When MoRh2 (Cmcm) (on the lattice of MoPd2) is calculated with r2SCAN, the nearest-neighbor distance averaged over all atoms is 2.727 Å and the average distance from the Rh site to its 12 nearest neighbors is 2.754 Å.
When ordered NaGaS0.5Te1.5 (P3m1, no. 156) is calculated with r2SCAN+D3(BJ), the computed E_gap is 0.00 eV.
When ZrIrCoAl (F-43m, no. 216) is calculated with HSE06, the near-Fermi-level density of states (DOS, window half-width ≈ 0.2 eV) is 0.207 states/eV per atom, the spin polarization P close to the Fermi level is 100 %, the Hill shear modulus is 91.46 GPa, the E_Hill is 234.9 GPa, the elastic tensor component C11 is 275.2 GPa and the elastic tensor component C12 is 134.8 GPa.
We ran HISS on Au2AgGa2 (P-3m1, no. 164) (remark: doubtful: it relaxed to a cell whose proportions differ from the given one's by over 8%) and found that its computed E_gap is 0.00 eV.
When Al2Te3 (Cc, no. 9) is calculated with r2SCAN, the cell volume per atom is 32.5 Å^3/atom.
We ran HSE06 on Pd2Ni (I4/mmm, no. 139) (remark: doubtful: the result may have an error that comes from the set-up or the analysis) and found that its wavenumber of the lowest-lying optical phonon at the Brillouin zone centre (negative if imaginary) is -96.93 cm⁻¹.
We ran GFN1-xTB (tight binding) on InGaAl4P6 (P3m1, no. 156) and found that its cell volume per atom is 22.4 Å^3/atom.
Experimentally, unstrained ZnTe (cubic, F-43m) has a band gap of 2.25 eV (300 K). When ZnTe (P6422, no. 181) ((11-20) in-plane biaxial strain of +2.4%) is calculated with LDA, the computed minimum direct energy gap is 0.482 eV.
When ordered Mg0.5Hg0.5S (C2/m, no. 12) is calculated with RS-DDH, the computed E_gap is 2.88 eV.
We ran PET-OMAD-S (machine-learned potential) on MgLaNO (P4/mmm, no. 123) and found that its elastic tensor component C44 is 85.69 GPa, its Voigt-Reuss-Hill Poisson ratio ν_VRH is 0.335, its isotropic aggregate V_P is 6.786 km s⁻¹, its isotropic aggregate V_S is 3.378 km s⁻¹ and its θ_D from the mean sound velocity is 457.9 K.
In the lab, La2O3 (P-3m1) shows a band gap of 5.4 eV. We ran DSH on La2O3 (R-3c) and found that its computed E_gap is 6.20 eV.
When TiNb2Al9 (P-3m1, no. 164) is calculated with r2SCAN, the near-Fermi-level density of states (DOS, window half-width ≈ 0.4 eV) is 0.500 states/eV per atom, the Hill shear modulus is 77.74 GPa, the E_Hill is 194.0 GPa, the highest zone-center phonon frequency of the computed cell is 360.0 cm⁻¹, the energy of mixing ΔE_mix (reference states: TiAl3 and NbAl3, both in space group Pm-3m) is -0.303 meV/atom and the Voigt-Reuss-Hill Poisson ratio ν_VRH is 0.248.
When L12 NiAu3 is calculated with PBEsol, the ΔH_f is 0.08 eV per atom.
When SeTe2 (P1) (+1% biaxial strain in the (001) plane, other dimensions held) is calculated with rVV10 (remark: without LO-TO splitting), the top zone-centre optical mode is 155 cm⁻¹.
We ran PBEsol on Rb2SeCl6 (Fm-3m, no. 225) (remark: without LO-TO splitting) and found that its top zone-centre optical mode is 283 cm⁻¹.
When Bi3SbNb4O16 (P1, no. 1) is calculated with r2SCAN, the density ρ is 6.895 g/cc, the nearest-neighbor distance averaged over all atoms is 1.957 Å, the unit cell dimension a is 5.530 Å, the lattice constant b is 7.652 Å, the c is 8.031 Å and the mean interatomic distance between bismuth and its 6 nearest neighbouring atoms is 2.418 Å.